DFT results

Calculations on Li3Lu2O5Rb in Cmcm, orthorhombic with hybrid DFT (HSE06) yield a volume of 12.7 Å³/atom.